Computed values

Calculations on P4/mmm NbIr(101) on Fm-3m MgO(100) with r2SCAN+rVV10 (remark: this method failed a lab check: work of separation) yield a work per unit area to separate the interface into two free surfaces of 1.65 J m⁻². Calculations on SrS(100) on a NaMgAs(001) substrate with r2SCAN+rVV10 yield a work per unit area to separate the interface into two free surfaces of 0.860 J m⁻², a shortest nearest-neighbour distance across the interface of 2.63 Å and a dipole-induced potential shift at the interface of 0.700 eV.